DFT results

crystal; space group; theory; computed Eg [eV]
Al3Hf3Si2Zn; #189; LDA; 0.00
antiperovskite Co3NZn; -; LDA; 0.00